{"formula": "the reaction MoO2Br2(g) + 3 CH3CH2OH(g) → Mo(s) + 3 CH3CHO(g) + 2 HBr(g) + 2 H2O(g)", "xc": "rev-vdW-DF2", "remark": "this method missed its lab check, putting depositions too far uphill", "ΔE_elec of reaction [eV]": 3.28, "Gibbs free energy change at 200 °C for gaseous reactants and products each at 1 bar [eV]": 0.73, "Gibbs free energy change at 300 °C for gaseous reactants and products each at 1 bar [eV]": 0.30, "Gibbs free energy change at 400 °C for gaseous reactants and products each at 1 bar [eV]": -0.14}
{"formula": "reaction Ru(acac)2(CO)2(g) + 25/2 O2(g) → Ru(s) + 12 CO2(g) + 7 H2O(g)", "case": "acac: acetylacetonate", "xc": "RPBE//rev-vdW-DF2", "remark": "this method missed its lab check, putting depositions too far uphill", "ΔE_elec of reaction [eV]": -51.25, "Gibbs free energy change at 200 °C for gaseous reactants and products each at 1 bar [eV]": -54.42, "Gibbs free energy change at 300 °C for gaseous reactants and products each at 1 bar [eV]": -55.11, "Gibbs free energy change at 400 °C for gaseous reactants and products each at 1 bar [eV]": -55.80}